DFT results

At the r2SCAN on HSE06 geometries level, carbon at the oxygen position (CO) in orthorhombic HfO2 (Pca2_1) (charge +3, spin 1/2, on the O site with 4 Hf at a mean 2.18 Å, about C1 symmetry, nucleus: Hf with 7 O at 2.03 to 2.28 Å, 4.77 Å from the atom with the most spin) (remark: the electron may be partly the host's own; the isotropic part lacks core polarization) shows an A_iso(¹⁷⁷Hf) of 12.7 MHz and a ¹⁷⁷Hf anisotropic hyperfine parameter b (A∥ = a + 2b) of 0.66 MHz.